Computed values

| compound | space group | case | method | remark | result | experiment |
|---|---|---|---|---|---|---|
| Cu3Pt2Co | Cmcm | - | HSE12 | - | net magnetic moment 0.4 μB/atom | - |
| Ta3W2 | I4/mmm | - | GGA-PBEsol | - | volume 17 Å³/atom | - |
| AuTa | Cmme | at 20 GPa | WC | - | theoretical band gap 0.0 eV | - |
| thortveitite-type Sc2Si2O7 | - | +1% uniaxial strain along [001] | r²SCAN | - | lowest optical phonon at the zone centre (negative if imaginary) 140.2 cm⁻¹; mean electronic relative permittivity 3.334; long-wavelength refractive index (mean over directions) 1.826 | unstrained Sc2Si2O7 (thortveitite, C2/m): refractive index = 1.756 (single crystal, at 589 nm, least principal value) |
| Ta3Mo | Immm | - | RPA@r2SCAN | - | formation energy -0.1 eV/atom | - |
| AlCoBa2 | R3m | - | GGA-PBEsol | - | elastic Debye temperature 93.01 K | - |
| Zn6SSeTe4 | P3m1 | - | LDA | doubtful: it includes the strain energy of another functional's geometry | formation energy -0.5 eV/atom | - |
| PtTa7 | I4/mmm | - | PET-MAD-S 1.6 (machine-learned potential) | - | volume 18 Å³/atom | - |
| SnInAgMg | Cm | - | LDA | - | formation energy 0.0 eV/atom | - |
| B4PAs2Sb | R3m | -0.5% biaxial strain in the (11-20) plane | GFN1-xTB (tight binding) | - | lowest optical phonon at the zone centre (negative if imaginary) 77.46 cm⁻¹ | - |
| RbScIn2Cl6 | R3 | - | SevenNet-l3i5 (machine-learned potential) | - | volume 35 Å³/atom | - |
| La2SbTe | R3m | - | PET-MAD-S 1.6 (machine-learned potential) | - | shear modulus (Hill average) 24.40 GPa; Young's modulus (Hill average) 63.30 GPa; elastic constant C11 75.85 GPa; elastic constant C12 33.97 GPa; elastic constant C13 39.39 GPa; elastic constant C33 94.75 GPa | - |